DFT results

Q: What does r²SCAN ΔSCF on r²SCAN+rVV10 geometries give for a C atom (in C6H18N3Zr; bonded to 3 H and N; one of 6 alike) of the adsorbed product of the step Zr(NMe2)4 → Zr(NMe2)3* + NMe2* on clean (100) surface of TiN (surface coverage 0.86 nm⁻²) (remark: not checked against measurements; the program warned about the relaxation's electronic state; the product may have lower forms)?
A: The initial-state part of the C 1s shift (relative to C bonded to 3 H and N in gaseous Zr(NMe2)4, a mean over 8 such atoms, after adding the adsorbate-free surface's work function) is 0.47 eV.

Q: What does r²SCAN ΔSCF on r²SCAN+rVV10 geometries give for a C atom (in C5H7O2; bonded to O and 2 C; one of 2 alike) of reacted acetylacetone (enol) (split into C5H7O2 (on Si) and H (on O)) on dried amorphous SiO2, with strained, exposed Si and 1.4 free OH per nm² (coverage 0.69 per nm²) (remark: not checked against measurements; one small patch, and a learned potential made the glass; the surface is metastable, as it has a lower form; other products may be lower)?
A: The initial-state part of the C 1s shift (relative to C bonded to O and 2 C in gaseous Hacac, C-O 1.25 Å, C-C 1.43 to 1.50 Å) is 1.70 eV.